Computed values

We ran r²SCAN on magnesium niobium oxide (MgNb2O6) [#12] and found that its average Bader volume of Mg is 5.4 Å³, its average Bader volume of Nb is 9.4 Å³ and its average Bader volume of O is 14.5 Å³.
When tantalum cobalt carbide (Ta4Co2C) [#227] is calculated with r2SCAN+SOC, the orbital moment per Co atom (M ∥ a) is 0.119 μ_B.